DFT results

Task: estimate the MS0 result for Ba2CdAs2 (Ibam, No. 72).
Answer: electron effective mass m* 0.62 mₑ

Task: estimate the SevenNet-l3i5 (machine-learned potential) result for Co2In3MnS8 (R-3m, No. 166).
Answer: volume per atom 20 A^3/atom

Q: What does SevenNet-l3i5 (machine-learned potential) give for Pd2Sn3 (P63/mmc)?
A: The K0 is 78 GPa.

Q: What does DFT-HSE06 give for Pu2SOF2 (P-4m2, No. 115) (ordered P-4m2 structure with 33% unlike-atom pairs)?
A: The maximum spin magnetic moment on a single atom is 4.567 Bohr magnetons.

Q: What does DFT-HSE06 give for CuGa3As2Se2 (P-4m2, No. 115)?
A: The calculated bandgap is 0.9 eV.

Task: estimate the DFT-HSE06 result for Ti2Ir2CoCuAl2 (P-4m2) (spins parallel).
Answer: net magnetic moment μ 0.2 μ_B/atom

Task: estimate the DFT-r2SCAN result for InSiTe3 (C2/m, No. 12).
Answer: calculated minimum direct energy gap 0.869 eV

Q: What does DFT (LDA) give for LiNbPtZn (F-43m)?
A: The K0 is 176 GPa.

Task: estimate the rSCAN result for Sc2S2Te (Immm, No. 71).
Answer: calculated minimum direct energy gap 1.547 eV

Task: estimate the GW (G0W0@r2SCAN) result for MgHg3S4 (R3m) (+2.4% biaxial strain in the (0001) plane, other dimensions held).
Answer: calculated bandgap 0.6 eV

Task: estimate the MACE-MPA-0 (machine-learned potential) result for Bi2GeO5 (Cmc21) (-3.6% uniaxial strain along [010], other dimensions held).
Answer: strain energy 7.752 meV/atom and axial stress under uniaxial loading (tensile positive) -4.658 GPa

Task: estimate the DFT-r2SCAN result for NiMo2Si2 (C2/m, No. 12) (+2% [001] uniaxial strain).
Answer: maximum first-shell bond length around silicon 2.774 Å and mean transverse strain ε_trans -0.624 %